Computed values

ordered GaSe₀.₂₅S₀.₇₅ in C2/m, freestanding sheet, 2-layer by vdW-DF3-opt1 => conduction band minimum below the vacuum level 4.2 eV
GeIO₆Rb in P312, (112̄0) surface plane, 10.1 Å thick by r²SCAN => conduction band minimum below the vacuum level 5.2 eV
hafnium tin selenide (Hf₂SnSe₆), freestanding sheet by r2SCAN+rVV10 => conduction band minimum below the vacuum level 5.6 eV
Pb2SnSTe2 in P-3m1, (11-20) surface, 8.8 Å film by HSEsol => conduction band minimum below the vacuum level 3.6 eV
lutetium copper oxide (LuCuO₃) in Pnma, (100) surface plane, 12.2 Å thick by r²SCAN => conduction band minimum below the vacuum level 5.8 eV
Ge₂MoO₆ in C2/c, (001) surface plane, 10.6 Å thick by PBEsol => conduction band minimum below the vacuum level 5.0 eV
Tl2CdGeSe4 in I-42m, (001) surface, 13.4 Å film by HSE06 => conduction band minimum below the vacuum level 5.4 eV
Br₂ClIn in P1, freestanding sheet, 2-layer by rVV10 => conduction band minimum below the vacuum level 4.9 eV
Li2HgSiSe4 in I-42m, (100) surface, 14.3 Å film by HSE12 => conduction band minimum below the vacuum level 3.8 eV
barium selenide (Ba₂Se₃) in Cmc2₁, (010) surface plane, 8.8 Å thick by HSE06 => conduction band minimum below the vacuum level 3.5 eV
BiSbSeTe2 in R3m, sheet, 3 layers by PBEsol+D3(BJ) (remark: doubtful) => conduction band minimum below the vacuum level 5.2 eV
ordered PtS₀.₅SeTe₀.₅ in P2₁, freestanding sheet, layer number N = 1 by rVV10 (remark: doubtful) => conduction band minimum below the vacuum level 4.3 eV
Bi₂Sb₂Te₃ in R3̄m, (112̄0) surface plane, 8.7 Å thick by PBEsol => conduction band minimum below the vacuum level 4.1 eV
BaBr₂HgO₂Pb in Cm, (010) surface plane, 6.2 Å thick by HSE06 => conduction band minimum below the vacuum level 2.3 eV
barium hexafluorostannate in Fm3̄m, (001) surface plane, 13.6 Å thick by PBEsol => conduction band minimum below the vacuum level 3.5 eV
ordered K₀.₆Na₀.₄I in Immm, (010) surface plane, 13.7 Å thick by GAM => conduction band minimum below the vacuum level 2.0 eV
yttrium disulfide in P2₁/c, (001) surface plane, 3.9 Å thick by LDA => conduction band minimum below the vacuum level 4.1 eV
radium cadmium phosphide (RaCd₂P₂) in P3̄m1, (112̄0) surface plane, 8.8 Å thick by PBEsol => conduction band minimum below the vacuum level 3.2 eV
H3OBr in R3m, sheet, 3 layers by r2SCAN+D3(BJ) (remark: doubtful) => conduction band minimum below the vacuum level 3.1 eV
strontium cadmium antimonide (Sr₂CdSb₂) in Cmc2₁, (100) surface plane, 7.1 Å thick by HSE06 => conduction band minimum below the vacuum level 3.3 eV
HLa₂LiO₃ in Immm, (010) surface plane, 7.5 Å thick by BLYP+D3 => conduction band minimum below the vacuum level 1.1 eV
potassium barium mercury antimonide (KBaHgSb) in F4̄3m, (110) surface plane, 5.8 Å thick by r²SCAN => conduction band minimum below the vacuum level 1.9 eV
LuPo₂Tl in R3̄m, (112̄0) surface plane, 8.8 Å thick by WC => conduction band minimum below the vacuum level 3.3 eV
magnesium difluoride, (110) slab, thickness of about 10 Å, with substitution of the outermost F by Br by r2SCAN+D3(BJ)-ATM => conduction band minimum below the vacuum level 3.5 eV
Ga3Al3Sb2PAs3 in Cm, (010) surface, 18.4 Å film by HSE06 => conduction band minimum below the vacuum level 4.0 eV
ordered In₀.₂Ga₀.₂Al₀.₆P in R3m, (112̄0) surface plane, 5.9 Å thick by LAK => conduction band minimum below the vacuum level 4.8 eV
copper germanium selenide in Cmc2₁, (100) surface plane, 11.7 Å thick by PBEsol+D3(BJ) => conduction band minimum below the vacuum level 4.3 eV
ordered Cd₀.₇₅Zn₀.₂₅Te in Pmc2₁, (110) surface plane, 8.6 Å thick by r²SCAN => conduction band minimum below the vacuum level 3.6 eV
HfS₂Se₄Sn₂ in C2/m, freestanding sheet, 2-layer by HLE17 => conduction band minimum below the vacuum level 6.8 eV
cesium calcium manganese chloride (CsCaMnCl₆) in C2, (100) surface plane, 6.9 Å thick by HSE06 => conduction band minimum below the vacuum level 5.7 eV
lead diiodide, freestanding sheet by r²SCAN => conduction band minimum below the vacuum level 3.8 eV
ordered In₀.₄Al₀.₆N in C2, (100) surface plane, 10.9 Å thick by r²SCAN => conduction band minimum below the vacuum level 3.4 eV